Computed values

## TaWMo2Ge4Si4 (space group Imm2)
DFT-HSE06 results
computed band gap: 0.00 eV

## HfYP2, film, in (11-20) orientation,, thickness: approx. 8 Å, indexing: ordered cell, substitution: Lu for outermost Y
DFT-PBEsol results
density of states within about 0.2 eV of the Fermi level: 0.431 states/eV per atom

## TiHf3N4 (space group Cmmm), neutral point defect v_N (next to 5 Hf and 1 Ti), 32-atom simulation cell
DFT-r2SCAN results
density of states within about 0.4 eV of the Fermi level: 0.360 states/eV per atom

## BeCs4P2 (space group R-3m), (11-20)-oriented surface, slab thickness = 12.0 Å
DFT-PBEsol results
electron affinity: 1.55 eV

## Zn2AgPt2 (space group P4/mbm), (100)-oriented surface, slab thickness = 3.7 Å
SCAN+rVV10 results
remark: doubtful: it includes the strain energy of another functional's geometry
surface energy: 1.80 J/m2

## Mn5Ge (space group Cmmm), (100) surface, 3.7 Å film
DFT-PBEsol results
remark: doubtful
net magnetic moment: 1.25 μB/atom

## Sc8P3Te3S (space group R-3m), neutral point defect P_i, 30-atom simulation cell
DFT-HSE06 results
density of states within about 0.4 eV of the Fermi level: 0.363 states/eV per atom

## Ga12Al6O2N13As3 (space group P3), far pair
DFT (LDA) results
density of states within about 0.4 eV of the Fermi level: 0.101 states/eV per atom